Calculated properties

DFT-r2SCAN predicts that Rb3Nd2Ag3O6 (R-3, rhombohedral) has a crystallographic density D_x of 5.32 g cm⁻³ and a formation energy with respect to competing phases of 72 meV/atom. r²SCAN+rVV10 gives CsCaBi (P63/mmc) a crystallographic density D_x of 4.55 g cm⁻³, a formation energy with respect to competing phases of 228 meV/atom and an energy of cohesion of 2.54 eV atom⁻¹. DFT-r2SCAN predicts that EuNiIn2 (Cmcm) has a crystallographic density D_x of 8.27 g cm⁻³, a formation energy with respect to competing phases of 30 meV/atom, an energy of cohesion of 3.36 eV atom⁻¹ and a total density of states (TDOS) at E_F of 0.71 per eV per atom. DFT-r2SCAN predicts that Li2Ca (P6_3/mmc, hexagonal) has a crystallographic density D_x of 1.03 g cm⁻³, an energy of cohesion of 1.69 eV atom⁻¹ and a total density of states (TDOS) at E_F of 0.70 per eV per atom. DFT-PBE gives La3Al4B12 (P4/mmm, tetragonal) a crystallographic density D_x of 4.38 g cm⁻³, a formation energy with respect to competing phases of 61 meV/atom, an energy of cohesion of 5.79 eV atom⁻¹ and a total density of states (TDOS) at E_F of 0.28 per eV per atom. DFT-r2SCAN predicts that CsYV2O7 (R3m, rhombohedral) has a crystallographic density D_x of 3.29 g cm⁻³, a formation energy with respect to competing phases of 34 meV/atom and an energy of cohesion of 6.02 eV atom⁻¹. DFT-PBE predicts that XeKr (Fm-3m) has a crystallographic density D_x of 1.87 g cm⁻³, a formation energy with respect to competing phases of -21 meV/atom and an energy of cohesion of 0.02 eV atom⁻¹. r²SCAN+U predicts that Rb2NiO3 (C2/c, monoclinic) has a crystallographic density D_x of 4.63 g cm⁻³ and a formation energy with respect to competing phases of 75 meV/atom.